Ti2K3F9 in #5, metal: K / r2SCAN+U / reductive stability limit versus potassium metal 1.13 V / gravimetric potassium storage capacity in the initial reduction step 49 mAh/g / anodic limit vs. K 2.24 V / theoretical K capacity of the first oxidation plateau 49 mAh/g